Computed values

1. ZnBe in R-3m, #166: MACE-MPA-0 (machine-learned potential) mixing energy relative to Be and Zn in the P63/mmc structure 95.30 meV/atom